First-principles data

At the r2SCAN+rVV10 level, a surface Al atom (bonded to 6 O; 0.9 Å below the surface's top heavy atom; one of 7 alike) of hydroxylated α-Al2O3(0001), with 15.3 bridging OH per nm² shows a shortest Al–O bond length of 1.82 angstrom and a maximum Al–O bond length of 1.95 angstrom.